formula & case & method & remark & C_Q (e²qQ/h) of ¹⁷O [MHz] & η_Q \\
\hline
amorphous InGaZnO4 (a-InGaZnO4) & O atom (neighbours Ga at 1.84 Å (which has 4 O), Zn at 1.91 Å (4 O), Zn at 1.91 Å (4 O); 3.47 Å from the defect) at an O vacancy with one H 4.1 Å away (charge -1; as H on metal; the missing O was bonded to 2 Ga and 1 Zn; the metals nearest to the vacant site are In at 2.0 Å, In at 2.1 Å, In at 2.4 Å, Ga at 2.8 Å and Ga at 3.5 Å) & LAK on r2SCAN geometries & such values missed their lab check; a learned potential made the glass; it may ionize in a larger cell; metals trap two of the electrons, and in HSE06 such forms are almost never as stable as charge +1 & 4.21 & 0.72 \\